DFT results

crystal	space group	system	theory	calculated smallest direct gap [eV]
C8H26Al2N4	P-1	+2% biaxial strain in the (001) plane, other dimensions held	r²SCANh	4.947
As<sub>3</sub>PRu<sub>2</sub>	Pm	-2.4% biaxial strain in the (001) plane	r²SCAN0	2.437